Within r²SCAN, an O atom (bonded to 1 In and 2 Ga; 3.00 Å from the defect) at an O vacancy holding one H (charge +1; as H on metal; the missing O was bonded to 1 In and 2 Ga; nearest metals Ga at 1.8 Å, Ga at 2.2 Å, In at 2.5 Å, Ga at 2.8 Å and In at 3.6 Å) in amorphous In-Ga-O with In:Ga = 1:1 (remark: such values missed their lab check; a learned potential made the glass) is found to have a ¹⁷O C_Q of 5.25 MHz and an EFG asymmetry parameter η of 0.41.

Within LAK on r²SCAN geometries, an O atom (bonded to 3 Ga; 3.34 Å from the defect) at an O vacancy (charge 0; the missing O was bonded to 2 Ga and 1 Zn; nearest metals Ga at 1.4 Å, Ga at 1.5 Å, Zn at 2.1 Å, Ga at 2.8 Å and Ga at 3.7 Å) in amorphous phase of In-Ga-Zn-O with 2:1:1 cation stoichiometry (remark: such values missed their lab check; a learned potential made the glass) is found to have a ¹⁷O C_Q of 5.57 MHz.

Within LAK on r²SCAN geometries, an O atom (neighbours Zn at 1.95 Å (which has 4 O), Zn at 2.03 Å (4 O), Zn at 2.08 Å (3 O), In at 2.21 Å (5 O); 2.55 Å from the defect) at interstitial H (charge -1; as H on metal; nearest metals Zn at 1.7 Å, Zn at 1.8 Å, Zn at 2.7 Å, Zn at 3.1 Å and Zn at 3.2 Å) in amorphous phase of In-Ga-Zn-O with 5:1:6 cation stoichiometry (remark: such values missed their lab check; a learned potential made the glass; usually not the lowest form at this charge) is found to have a ¹⁷O C_Q of -2.10 MHz and an EFG asymmetry parameter η of 0.25.

Within LAK on r²SCAN geometries, an O atom (bonded to 2 Ga and 1 Zn; to 2 Ga and 2 Zn without the defect; 2.24 Å from the defect) at an O vacancy (charge +2; the missing O was bonded to 2 Ga and 1 Zn; nearest metals Zn at 1.8 Å, Ga at 2.2 Å, Ga at 2.3 Å, Zn at 2.9 Å and Zn at 3.4 Å) in non-crystalline InGaZnO4 (remark: such values missed their lab check; a learned potential made the glass) is found to have a ¹⁷O C_Q of 4.87 MHz.

An O atom (neighbours Ga at 1.90 Å (which has 4 O), In at 2.09 Å (5 O), In at 2.29 Å (6 O), In at 2.29 Å (4 O); 2.69 Å from the defect) at an O vacancy (charge 0; the missing O was bonded to 3 In; nearest metals In at 2.0 Å, In at 2.1 Å, In at 2.3 Å, In at 2.9 Å and Zn at 3.2 Å) in amorphous phase of In-Ga-Zn-O with 10:1:1 cation stoichiometry was studied in HSE06 on r²SCAN geometries (remark: such values missed their lab check; a learned potential made the glass; it may ionize in a larger cell), where its ¹⁷O C_Q equals 3.50 MHz and its EFG asymmetry parameter η equals 0.46.

An O atom (bonded to 4 In and 1 Zn; 3.00 Å from the defect) at an O vacancy (charge 0; the missing O was bonded to 2 In and 2 Zn; nearest metals In at 1.7 Å, Zn at 2.1 Å, In at 2.2 Å, Zn at 2.6 Å and Ga at 3.2 Å) in amorphous phase of In-Ga-Zn-O with 3:1:1 cation stoichiometry was studied in LAK on r²SCAN geometries (remark: such values missed their lab check; a learned potential made the glass; the sign means little, as η is near 1), where its ¹⁷O C_Q equals 1.99 MHz.

An O atom (bonded to 2 In and 1 Ga; to 3 In and 1 Ga without the defect; 3.55 Å from the defect) at interstitial H (charge +1; as a hydroxyl; nearest metals Ga at 2.3 Å, Zn at 2.5 Å, In at 2.5 Å, Ga at 2.6 Å and Zn at 2.9 Å) in amorphous phase of In-Ga-Zn-O with 2:1:2 cation stoichiometry was studied in HSE06 on r²SCAN geometries (remark: such values missed their lab check; a learned potential made the glass), where its ¹⁷O C_Q equals -4.70 MHz.

An O atom (bonded to 1 In, 2 Ga and 1 Zn; 3.50 Å from the defect) at interstitial H (charge -1; as a hydroxyl; nearest metals Ga at 2.4 Å, In at 2.8 Å, In at 2.9 Å, In at 3.1 Å and Ga at 3.1 Å) in amorphous phase of In-Ga-Zn-O with 3:2:1 cation stoichiometry was studied in LAK on r²SCAN geometries (remark: such values missed their lab check; a learned potential made the glass; metals trap two of the electrons, and in HSE06 such forms are almost never as stable as charge +1; includes a lasting rearrangement of the glass), where its ¹⁷O C_Q equals -2.29 MHz.

An O atom (bonded to 2 In and 2 Zn; 2.59 Å from the defect) at interstitial H (charge -1; as H on metal; nearest metals Zn at 1.7 Å, Zn at 1.7 Å, Zn at 2.5 Å, Zn at 2.7 Å and Zn at 2.8 Å) in amorphous In-Zn-O with In:Zn = 1:3 was studied in HSE06 on r²SCAN geometries (remark: such values missed their lab check; a learned potential made the glass; usually not the lowest form at this charge), where its ¹⁷O C_Q equals -3.04 MHz.

Within r²SCAN, an O atom (bonded to 1 In and 3 Zn; 3.46 Å from the defect) at an O vacancy holding one H (charge -1; as H on metal; the missing O was bonded to 2 In and 2 Zn; nearest metals Zn at 1.9 Å, Zn at 2.0 Å, In at 2.2 Å, In at 2.4 Å and Zn at 3.3 Å) in amorphous In-Zn oxide (In:Zn = 1:2) (remark: such values missed their lab check; a learned potential made the glass; it may ionize in a larger cell; metals trap two of the electrons, and in HSE06 such forms are almost never as stable as charge +1; the sign means little, as η is near 1) is found to have a ¹⁷O C_Q of 1.58 MHz and an EFG asymmetry parameter η of 0.93.

An O atom (bonded to 1 In and 2 Ga at 1.92 to 2.09 Å) in amorphous In-Ga-O with In:Ga = 1:2 (no defects, quench #1) was studied in r²SCAN with semicore states (remark: such values missed their lab check; a learned potential made the glass), where its ¹⁷O C_Q equals 3.77 MHz.

An O atom (bonded to 2 In and 2 Ga; 2.88 Å from the defect) at an O vacancy holding one H (charge -1; as H on metal; the missing O was bonded to 1 In and 2 Ga; nearest metals Ga at 1.9 Å, In at 2.0 Å, Ga at 2.4 Å, Ga at 3.4 Å and Ga at 3.6 Å) in amorphous In-Ga-O with In:Ga = 1:5 was studied in LAK on r²SCAN geometries (remark: such values missed their lab check; a learned potential made the glass; metals trap two of the electrons, and in HSE06 such forms are almost never as stable as charge +1), where its ¹⁷O C_Q equals -2.43 MHz.

An O atom (bonded to 4 In; 3.73 Å from the defect) at an O vacancy holding two H (charge 0; as two H on metals; the missing O was bonded to 4 In; nearest metals In at 2.0 Å, In at 2.2 Å, In at 2.3 Å, In at 2.6 Å and In at 3.7 Å) in non-crystalline In2O3 was studied in r²SCAN (remark: such values missed their lab check; a learned potential made the glass), where its ¹⁷O C_Q equals -2.96 MHz and its EFG asymmetry parameter η equals 0.50.

An O atom (bonded to 2 In, 1 Ga and 1 Zn; 3.80 Å from the defect) at interstitial H (charge -1; as a hydroxyl; nearest metals In at 2.6 Å, In at 2.6 Å, Ga at 2.7 Å, Zn at 2.8 Å and In at 3.1 Å) in amorphous phase of In-Ga-Zn-O with 3:1:2 cation stoichiometry was studied in LAK on r²SCAN geometries (remark: such values missed their lab check; a learned potential made the glass; it may ionize in a larger cell; metals trap two of the electrons, and in HSE06 such forms are almost never as stable as charge +1), where its ¹⁷O C_Q equals 3.68 MHz.

An O atom (neighbours In at 2.12 Å (which has 6 O), In at 2.14 Å (6 O), In at 2.20 Å (5 O), In at 2.25 Å (6 O); 2.53 Å from the defect) at interstitial H (charge -1; as H on metal; nearest metals In at 1.9 Å, In at 1.9 Å, In at 2.5 Å, In at 2.8 Å and Zn at 3.3 Å) in amorphous phase of In-Ga-Zn-O with 5:1:3 cation stoichiometry was studied in LAK on r²SCAN geometries (remark: such values missed their lab check; a learned potential made the glass; usually not the lowest form at this charge; the sign means little, as η is near 1), where its ¹⁷O C_Q equals 1.52 MHz and its EFG asymmetry parameter η equals 0.83.

Within HSE06 on r²SCAN geometries, an O atom (bonded to 4 In at 2.18 to 2.33 Å) in amorphous In-Ga-O with In:Ga = 3:1 (no defects, quench #1) (remark: such values missed their lab check; a learned potential made the glass) is found to have a ¹⁷O C_Q of 1.42 MHz.